isolated slab with 6 metal-atom layers built from bulk ferroelectric Pca21 HfO₂ in the (100) orientation, polar axis c, 1×2 cell, bare, doped with 2 N for O and 1 O vacancy per 51 Å² cell, dopants in the middle layers by r2SCAN+rVV10 (remark: not checked against measurements; the doped film is only metastable) → mean number of cations bound to N 4, mean bond length of N 2.120 Å, mean Bader charge of N -1.69 e, shortest distance from O vacancy to N 3.78 Å, shortest distance from N to N 2.77 Å, mean change in the bond vectors far from the dopants 0.13 Å